DFT results

formula	space group	system	method	remark	energy of substitution [eV]
RhPdAgIn	F4̄3m	Ni substitutional on Pd, 1 of 8 replaced	MACE-MPA-0 (machine-learned potential)	-	0.9
Ru2AlSi	P4/mmm	Ir substituting for Ru, 1 in 16	r2SCAN+SOC	doubtful: it includes the strain energy of another functional's geometry	-0.5
Na2SrSnCl6	R3	Ca substituting for Na (site 1 of 2), 1 in 8	DFT-HSE06	doubtful: it includes the strain energy of another functional's geometry	0.2
PdPtSn	P6̄2m	Bi substitutional on Sn (next to 6 Pd and 3 Pt), 1 of 9 replaced	r2SCAN+SOC	doubtful: it includes the strain energy of another functional's geometry	1.2
TiTe2	P63mc	As substituting for Te (site 1 of 2), 1 in 16	DFT (LDA)	-	0.8
TiGeN₂O	Cc	Si substitutional on Ge, 1 of 6 replaced	DFT-HSE06	-	-2.8
WH	P3̄m1	Mo substitutional on W, 1 of 18 replaced	DFT-HSE06	-	-0.4
δ′-Ti₂N	I4₁/amd	F substitutional on N, 1 of 10 replaced	DFT-r2SCAN	-	1.1
UFe₂P₂	I4/mmm	Co substitutional on Fe, 1 of 10 replaced	PET-OMat-S (machine-learned potential)	-	0.1
Nb₃V₈Mo	P3m1	Zr substitutional on Nb (next to 4 Nb and 12 V), 1 of 9 replaced	r2SCAN+D3(BJ)-ATM	-	0.4
BaCaMg	C2/m	La substitutional on Ca, 1 of 12 replaced	DFT-r2SCAN	-	0.4
A15 Ti₃Ir	Pm3̄n	Hf substitutional on Ti, 1 of 24 replaced	DFT-PBEsol	-	0.3